compound, symmetry, theory, result
In3AsTe3, No. 8, Boltzmann equation in r²SCAN, "proportion of κL due to wave-like phonon tunnelling at 300 K (Boltzmann equation, r2SCAN) 1.82 %; average frequency-normalised phonon linewidth at 300 K (Boltzmann transport, r2SCAN) 1.50 %"
Al4Sb3As, No. 121, Boltzmann equation in r²SCAN+rVV10, "proportion of κL due to wave-like phonon tunnelling at 300 K (Boltzmann equation, r2SCAN) 0.00 %; ratio of maximum to minimum directional lattice thermal conductivity at 300 K from the Boltzmann transport equation with the r2SCAN functional 1.13; smallest principal value of the lattice thermal conductivity tensor at 300 K from the Boltzmann transport equation with r²SCAN 36.36 W m-1 K-1; average frequency-normalised phonon linewidth at 300 K (Boltzmann transport, r2SCAN) 0.20 %; isotropically averaged lattice contribution to the thermal conductivity at 300 K (vdW-corrected r2SCAN) 39.5 W m-1 K-1"
Al2GeTe, No. 122, Boltzmann equation in r²SCAN, "proportion of κL due to wave-like phonon tunnelling at 300 K (Boltzmann equation, r2SCAN) 1.00 %; ratio of maximum to minimum directional lattice thermal conductivity at 300 K from the Boltzmann transport equation with the r2SCAN functional 1.06; smallest principal value of the lattice thermal conductivity tensor at 300 K from the Boltzmann transport equation with r²SCAN 21.46 W m-1 K-1; average frequency-normalised phonon linewidth at 300 K (Boltzmann transport, r2SCAN) 0.70 %; mean κ_lat at T = 300 K obtained by solving the phonon Boltzmann equation with r2SCAN force constants 22.35 W m-1 K-1"
MgMnTe2, P-4m2, Boltzmann equation in r²SCAN, "proportion of κL due to wave-like phonon tunnelling at 300 K (Boltzmann equation, r2SCAN) 0.40 %; mean relative phonon linewidth at 300 K (r2SCAN) 1.0 %"
InGeTe, No. 166, Boltzmann equation in r²SCAN+rVV10, "proportion of κL due to wave-like phonon tunnelling at 300 K (Boltzmann equation, r2SCAN) 0.30 %; average frequency-normalised phonon linewidth at 300 K (Boltzmann transport, r2SCAN) 0.56 %"
rosiaite-type SrSb2O6, -, Boltzmann equation in r²SCAN, "proportion of κL due to wave-like phonon tunnelling at 300 K (Boltzmann equation, r2SCAN) 1.94 %; ratio of maximum to minimum directional lattice thermal conductivity at 300 K from the Boltzmann transport equation with the r2SCAN functional 2.66; smallest principal value of the lattice thermal conductivity tensor at 300 K from the Boltzmann transport equation with r²SCAN 4.89 W m-1 K-1; average frequency-normalised phonon linewidth at 300 K (Boltzmann transport, r2SCAN) 0.96 %; lattice thermal conductivity (κxx + κyy + κzz)/3 at 300 K in r2SCAN 10.29 W m-1 K-1"
BaCa2MgSi2O8, P-3, Boltzmann equation in r²SCAN, "proportion of κL due to wave-like phonon tunnelling at 300 K (Boltzmann equation, r2SCAN) 12.61 %; ratio of maximum to minimum directional lattice thermal conductivity at 300 K from the Boltzmann transport equation with the r2SCAN functional 1.20; smallest principal value of the lattice thermal conductivity tensor at 300 K from the Boltzmann transport equation with r²SCAN 3.19 W m-1 K-1; average frequency-normalised phonon linewidth at 300 K (Boltzmann transport, r2SCAN) 2.18 %; lattice thermal conductivity (κxx + κyy + κzz)/3 at 300 K in r2SCAN 3.39 W m-1 K-1"
Cd3MnTe4, No. 25, Boltzmann equation in r²SCAN, "proportion of κL due to wave-like phonon tunnelling at 300 K (Boltzmann equation, r2SCAN) 1.49 %; mean relative phonon linewidth at 300 K (r2SCAN) 2.0 %"
CuMgInTe3, No. 8, Boltzmann equation in r²SCAN, "proportion of κL due to wave-like phonon tunnelling at 300 K (Boltzmann equation, r2SCAN) 0.66 %; ratio of maximum to minimum directional lattice thermal conductivity at 300 K from the Boltzmann transport equation with the r2SCAN functional 1.38; smallest principal value of the lattice thermal conductivity tensor at 300 K from the Boltzmann transport equation with r²SCAN 5.34 W m-1 K-1; mean relative phonon linewidth at 300 K (r2SCAN) 1.5 %; mean κ_lat at T = 300 K obtained by solving the phonon Boltzmann equation with r2SCAN force constants 6.17 W m-1 K-1"
In3AlSb4, No. 121, Boltzmann equation in r²SCAN+rVV10, "proportion of κL due to wave-like phonon tunnelling at 300 K (Boltzmann equation, r2SCAN) 0.62 %; ratio of maximum to minimum directional lattice thermal conductivity at 300 K from the Boltzmann transport equation with the r2SCAN functional 1.13; smallest principal value of the lattice thermal conductivity tensor at 300 K from the Boltzmann transport equation with r²SCAN 10.70 W m-1 K-1; average frequency-normalised phonon linewidth at 300 K (Boltzmann transport, r2SCAN) 0.79 %; mean κ_lat at T = 300 K obtained by solving the phonon Boltzmann equation with r2SCAN force constants 11.63 W m-1 K-1"
TbSF, No. 129, Boltzmann equation in r²SCAN, "proportion of κL due to wave-like phonon tunnelling at 300 K (Boltzmann equation, r2SCAN) 3.66 %; ratio of maximum to minimum directional lattice thermal conductivity at 300 K from the Boltzmann transport equation with the r2SCAN functional 1.24; smallest principal value of the lattice thermal conductivity tensor at 300 K from the Boltzmann transport equation with r²SCAN 4.57 W m-1 K-1; average frequency-normalised phonon linewidth at 300 K (Boltzmann transport, r2SCAN) 2.37 %; lattice thermal conductivity (κxx + κyy + κzz)/3 at 300 K in r2SCAN 5.29 W m-1 K-1"
BeCdGe2P4, No. 82, Boltzmann equation in r²SCAN+rVV10, "proportion of κL due to wave-like phonon tunnelling at 300 K (Boltzmann equation, r2SCAN) 0.27 %; ratio of maximum to minimum directional lattice thermal conductivity at 300 K from the Boltzmann transport equation with the r2SCAN functional 1.22; smallest principal value of the lattice thermal conductivity tensor at 300 K from the Boltzmann transport equation with r²SCAN 17.73 W m-1 K-1; average frequency-normalised phonon linewidth at 300 K (Boltzmann transport, r2SCAN) 0.47 %; mean κ_lat at T = 300 K obtained by solving the phonon Boltzmann equation with r2SCAN force constants 20.36 W m-1 K-1"
Ca2ZrO4, No. 55, Boltzmann equation in r²SCAN, "proportion of κL due to wave-like phonon tunnelling at 300 K (Boltzmann equation, r2SCAN) 5.13 %; κL,max/κL,min (r2SCAN, 300 K) 2.09; lowest directional κL at 300 K (r2SCAN) 6.38 W m-1 K-1; mean relative phonon linewidth at 300 K (r2SCAN) 2.0 %; mean κ_lat at T = 300 K obtained by solving the phonon Boltzmann equation with r2SCAN force constants 8.83 W m-1 K-1"
CdInPSe, No. 160, Boltzmann equation in r²SCAN, "proportion of κL due to wave-like phonon tunnelling at 300 K (Boltzmann equation, r2SCAN) 0.00 %; ratio of maximum to minimum directional lattice thermal conductivity at 300 K from the Boltzmann transport equation with the r2SCAN functional 1.14; smallest principal value of the lattice thermal conductivity tensor at 300 K from the Boltzmann transport equation with r²SCAN 9.68 W m-1 K-1; average frequency-normalised phonon linewidth at 300 K (Boltzmann transport, r2SCAN) 1.40 %; lattice thermal conductivity (κxx + κyy + κzz)/3 at 300 K in r2SCAN 10.6 W m-1 K-1"
Y3GaO6, No. 36, Boltzmann equation in r²SCAN, "proportion of κL due to wave-like phonon tunnelling at 300 K (Boltzmann equation, r2SCAN) 7.74 %; ratio of maximum to minimum directional lattice thermal conductivity at 300 K from the Boltzmann transport equation with the r2SCAN functional 1.66; smallest principal value of the lattice thermal conductivity tensor at 300 K from the Boltzmann transport equation with r²SCAN 4.37 W m-1 K-1; mean relative phonon linewidth at 300 K (r2SCAN) 1.8 %; mean κ_lat at T = 300 K obtained by solving the phonon Boltzmann equation with r2SCAN force constants 5.73 W m-1 K-1"
KY(TeO3)2, No. 62, Boltzmann equation in r²SCAN, "proportion of κL due to wave-like phonon tunnelling at 300 K (Boltzmann equation, r2SCAN) 44.11 %; ratio of maximum to minimum directional lattice thermal conductivity at 300 K from the Boltzmann transport equation with the r2SCAN functional 2.19; lowest directional κL at 300 K (r2SCAN) 0.613 W m-1 K-1; average frequency-normalised phonon linewidth at 300 K (Boltzmann transport, r2SCAN) 7.37 %; mean κ_lat at T = 300 K obtained by solving the phonon Boltzmann equation with r2SCAN force constants 0.89 W m-1 K-1"
SrAgTeF, P4/nmm, Boltzmann equation in r²SCAN+rVV10, "proportion of κL due to wave-like phonon tunnelling at 300 K (Boltzmann equation, r2SCAN) 14.26 %; ratio of maximum to minimum directional lattice thermal conductivity at 300 K from the Boltzmann transport equation with the r2SCAN functional 1.44; smallest principal value of the lattice thermal conductivity tensor at 300 K from the Boltzmann transport equation with r²SCAN 0.73 W m-1 K-1; average frequency-normalised phonon linewidth at 300 K (Boltzmann transport, r2SCAN) 7.94 %; mean κ_lat at T = 300 K obtained by solving the phonon Boltzmann equation with r2SCAN force constants 0.95 W m-1 K-1"
Hf2N2S, No. 71, Boltzmann equation in r²SCAN, "proportion of κL due to wave-like phonon tunnelling at 300 K (Boltzmann equation, r2SCAN) 0.79 %; ratio of maximum to minimum directional lattice thermal conductivity at 300 K from the Boltzmann transport equation with the r2SCAN functional 2.30; smallest principal value of the lattice thermal conductivity tensor at 300 K from the Boltzmann transport equation with r²SCAN 8.74 W m-1 K-1; average frequency-normalised phonon linewidth at 300 K (Boltzmann transport, r2SCAN) 1.42 %; mean κ_lat at T = 300 K obtained by solving the phonon Boltzmann equation with r2SCAN force constants 15.70 W m-1 K-1"
Cd2Ge2AsP3, C2, Boltzmann equation in r²SCAN, "proportion of κL due to wave-like phonon tunnelling at 300 K (Boltzmann equation, r2SCAN) 0.51 %; ratio of maximum to minimum directional lattice thermal conductivity at 300 K from the Boltzmann transport equation with the r2SCAN functional 1.14; smallest principal value of the lattice thermal conductivity tensor at 300 K from the Boltzmann transport equation with r²SCAN 9.90 W m-1 K-1; average frequency-normalised phonon linewidth at 300 K (Boltzmann transport, r2SCAN) 0.84 %; lattice thermal conductivity (κxx + κyy + κzz)/3 at 300 K in r2SCAN 10.5 W m-1 K-1"
Sc2TeO6, No. 150, Boltzmann equation in r²SCAN, "proportion of κL due to wave-like phonon tunnelling at 300 K (Boltzmann equation, r2SCAN) 7.38 %; ratio of maximum to minimum directional lattice thermal conductivity at 300 K from the Boltzmann transport equation with the r2SCAN functional 1.14; smallest principal value of the lattice thermal conductivity tensor at 300 K from the Boltzmann transport equation with r²SCAN 6.92 W m-1 K-1; average frequency-normalised phonon linewidth at 300 K (Boltzmann transport, r2SCAN) 1.31 %; lattice thermal conductivity (κxx + κyy + κzz)/3 at 300 K in r2SCAN 7.24 W m-1 K-1"
BaZnOS, Cmcm, Boltzmann equation in r²SCAN, "proportion of κL due to wave-like phonon tunnelling at 300 K (Boltzmann equation, r2SCAN) 4.82 %; ratio of maximum to minimum directional lattice thermal conductivity at 300 K from the Boltzmann transport equation with the r2SCAN functional 1.60; lowest directional κL at 300 K (r2SCAN) 2.56 W m-1 K-1; average frequency-normalised phonon linewidth at 300 K (Boltzmann transport, r2SCAN) 3.14 %; mean κ_lat at T = 300 K obtained by solving the phonon Boltzmann equation with r2SCAN force constants 3.33 W m-1 K-1"
Cu2CdSiTeS3, No. 8, Boltzmann equation in r²SCAN, "proportion of κL due to wave-like phonon tunnelling at 300 K (Boltzmann equation, r2SCAN) 2.84 %; ratio of maximum to minimum directional lattice thermal conductivity at 300 K from the Boltzmann transport equation with the r2SCAN functional 1.23; smallest principal value of the lattice thermal conductivity tensor at 300 K from the Boltzmann transport equation with r²SCAN 3.11 W m-1 K-1; average frequency-normalised phonon linewidth at 300 K (Boltzmann transport, r2SCAN) 3.78 %; mean κ_lat at T = 300 K obtained by solving the phonon Boltzmann equation with r2SCAN force constants 3.44 W m-1 K-1"
Rb2MgSnTe4, No. 121, Boltzmann equation in r²SCAN+rVV10, "proportion of κL due to wave-like phonon tunnelling at 300 K (Boltzmann equation, r2SCAN) 5.47 %; maximum-to-minimum directional phonon thermal conductivity ratio at 300 K from vdW-corrected r²SCAN 1.94; vdW-corrected r2SCAN phonon thermal conductivity κph in the direction of poorest heat conduction at 300 K 0.92 W m-1 K-1; mean relative phonon linewidth at 300 K (dispersion-corrected r2SCAN) 1.8 %; mean κ_lat at T = 300 K obtained by solving the phonon Boltzmann equation with r2SCAN force constants 1.20 W m-1 K-1"
CuGa2AsTe2, No. 119, Boltzmann equation in r²SCAN, "proportion of κL due to wave-like phonon tunnelling at 300 K (Boltzmann equation, r2SCAN) 0.00 %; ratio of maximum to minimum directional lattice thermal conductivity at 300 K from the Boltzmann transport equation with the r2SCAN functional 1.68; smallest principal value of the lattice thermal conductivity tensor at 300 K from the Boltzmann transport equation with r²SCAN 9.11 W m-1 K-1; average frequency-normalised phonon linewidth at 300 K (Boltzmann transport, r2SCAN) 0.70 %; lattice thermal conductivity (κxx + κyy + κzz)/3 at 300 K in r2SCAN 13.2 W m-1 K-1"
Cd3Te2S, No. 156, Boltzmann equation in r²SCAN+rVV10, "proportion of κL due to wave-like phonon tunnelling at 300 K (Boltzmann equation, r2SCAN) 2.55 %; ratio of maximum to minimum directional lattice thermal conductivity at 300 K from the Boltzmann transport equation with the r2SCAN functional 1.14; smallest principal value of the lattice thermal conductivity tensor at 300 K from the Boltzmann transport equation with r²SCAN 2.85 W m-1 K-1; average frequency-normalised phonon linewidth at 300 K (Boltzmann transport, r2SCAN) 2.87 %; mean κ_lat at T = 300 K obtained by solving the phonon Boltzmann equation with r2SCAN force constants 3.11 W m-1 K-1"
chalcopyrite CdSiAs2, -, Boltzmann equation in r²SCAN, "proportion of κL due to wave-like phonon tunnelling at 300 K (Boltzmann equation, r2SCAN) 1.53 %; κL,max/κL,min (r2SCAN, 300 K) 1.11; lowest directional κL at 300 K (r2SCAN) 7.12 W m-1 K-1; mean relative phonon linewidth at 300 K (r2SCAN) 1.0 %; mean κ_lat at T = 300 K obtained by solving the phonon Boltzmann equation with r2SCAN force constants 7.65 W m-1 K-1"
FePS, No. 14, Boltzmann equation in r²SCAN, "proportion of κL due to wave-like phonon tunnelling at 300 K (Boltzmann equation, r2SCAN) 0.25 %; ratio of maximum to minimum directional lattice thermal conductivity at 300 K from the Boltzmann transport equation with the r2SCAN functional 1.07; smallest principal value of the lattice thermal conductivity tensor at 300 K from the Boltzmann transport equation with r²SCAN 61.86 W m-1 K-1; average frequency-normalised phonon linewidth at 300 K (Boltzmann transport, r2SCAN) 0.13 %; lattice thermal conductivity (κxx + κyy + κzz)/3 at 300 K in r2SCAN 64.1 W m-1 K-1"
ScAl(BO3)2, No. 148, Boltzmann equation in r²SCAN, "proportion of κL due to wave-like phonon tunnelling at 300 K (Boltzmann equation, r2SCAN) 1.79 %; ratio of maximum to minimum directional lattice thermal conductivity at 300 K from the Boltzmann transport equation with the r2SCAN functional 1.15; smallest principal value of the lattice thermal conductivity tensor at 300 K from the Boltzmann transport equation with r²SCAN 19.77 W m-1 K-1; average frequency-normalised phonon linewidth at 300 K (Boltzmann transport, r2SCAN) 0.84 %; lattice thermal conductivity (κxx + κyy + κzz)/3 at 300 K in r2SCAN 21.8 W m-1 K-1"
Nd6C3F2, No. 12, Boltzmann equation in r²SCAN, "proportion of κL due to wave-like phonon tunnelling at 300 K (Boltzmann equation, r2SCAN) 8.13 %; average frequency-normalised phonon linewidth at 300 K (Boltzmann transport, r2SCAN) 3.52 %"
Sr2Ca2As2O, No. 139, Boltzmann equation in r²SCAN+rVV10, "proportion of κL due to wave-like phonon tunnelling at 300 K (Boltzmann equation, r2SCAN) 3.09 %; ratio of maximum to minimum directional lattice thermal conductivity at 300 K from the Boltzmann transport equation with the r2SCAN functional 1.41; smallest principal value of the lattice thermal conductivity tensor at 300 K from the Boltzmann transport equation with r²SCAN 3.34 W m-1 K-1; mean relative phonon linewidth at 300 K (dispersion-corrected r2SCAN) 1.5 %; isotropically averaged lattice contribution to the thermal conductivity at 300 K (vdW-corrected r2SCAN) 4.25 W m-1 K-1"
AgCd2GaTe4, No. 121, Boltzmann equation in r²SCAN+rVV10, "proportion of κL due to wave-like phonon tunnelling at 300 K (Boltzmann equation, r2SCAN) 4.37 %; ratio of maximum to minimum directional lattice thermal conductivity at 300 K from the Boltzmann transport equation with the r2SCAN functional 1.03; smallest principal value of the lattice thermal conductivity tensor at 300 K from the Boltzmann transport equation with r²SCAN 2.02 W m-1 K-1; average frequency-normalised phonon linewidth at 300 K (Boltzmann transport, r2SCAN) 3.02 %; mean κ_lat at T = 300 K obtained by solving the phonon Boltzmann equation with r2SCAN force constants 2.04 W m-1 K-1"
Na2AuSb, No. 63, Boltzmann equation in r²SCAN, "proportion of κL due to wave-like phonon tunnelling at 300 K (Boltzmann equation, r2SCAN) 16.43 %; κL,max/κL,min (r2SCAN, 300 K) 1.45; lowest directional κL at 300 K (r2SCAN) 0.62 W m-1 K-1; mean relative phonon linewidth at 300 K (r2SCAN) 7.3 %; mean κ_lat at T = 300 K obtained by solving the phonon Boltzmann equation with r2SCAN force constants 0.76 W m-1 K-1"